Simulation summary

At the RPBE at r2SCAN's lattice level, the P-Ca pair (P_N–Ca_Ga) in hexagonal gallium mononitride (charge 0, C3v symmetry, local vibrational mode: the highest of 2, 2-fold degenerate, in a phonon gap) (remark: its lab check passed, but had no case like this) shows a harmonic vibrational frequency of 457 cm⁻¹.